Calculated properties

Ba4PN (P2/m) by r2SCAN+rVV10 → ⟨q_Bader⟩(Ba) 1.00 e, ⟨q_Bader⟩(P) -1.85 e, ⟨q_Bader⟩(N) -1.86 e
Ca2RhIr3Si4 (P-4m2) by r2SCAN → ⟨q_Bader⟩(Ca) 1.43 e, ⟨q_Bader⟩(Rh) -0.91 e, ⟨q_Bader⟩(Ir) -2.05 e, ⟨q_Bader⟩(Si) 1.05 e
C20H15BrO3S (P2_1) by r2SCAN+rVV10 → ⟨q_Bader⟩(C) 0.12 e, ⟨q_Bader⟩(H) 0.07 e, ⟨q_Bader⟩(O) -1.19 e, ⟨q_Bader⟩(S) 0.24 e, ⟨q_Bader⟩(Br) -0.04 e
Na2CuHgBr6 (P1) by r2SCAN+U+rVV10 → ⟨q_Bader⟩(Na) 0.87 e, ⟨q_Bader⟩(Cu) 0.81 e, ⟨q_Bader⟩(Hg) 0.73 e, ⟨q_Bader⟩(Br) -0.55 e
ScRh2Sb2 (Pmmn) by r2SCAN → ⟨q_Bader⟩(Sc) 1.58 e, ⟨q_Bader⟩(Rh) -0.88 e, ⟨q_Bader⟩(Sb) 0.09 e
Rb4CoBr6 (Cc) by r2SCAN+U+rVV10 → ⟨q_Bader⟩(Rb) 0.85 e, ⟨q_Bader⟩(Co) 1.07 e, ⟨q_Bader⟩(Br) -0.74 e
BaOs2O8 (C2/m) by r2SCAN+rVV10 → ⟨q_Bader⟩(Ba) 1.75 e, ⟨q_Bader⟩(Os) 2.60 e, ⟨q_Bader⟩(O) -0.87 e
h-Fe3O4 (Cmcm) by r2SCAN+U → ⟨q_Bader⟩(Fe) 1.76 e, ⟨q_Bader⟩(O) -1.32 e